Computed values

compound & space group & theory & result \\
\hline
hafnium cobalt silicide HfCoSi & Pnma & revTPSS & density of states within about 0.4 eV of the Fermi level 0.669 states/eV per atom \\
intermetallic Mg3Lu4Ga & P4/mmm & PET-OMAD-S (machine-learned potential) & shear modulus (Hill average) 25.06 GPa; Young's modulus (Hill average) 64.78 GPa; elastic constant C11 71.15 GPa; elastic constant C12 44.59 GPa; elastic constant C13 46.27 GPa; elastic constant C33 56.10 GPa \\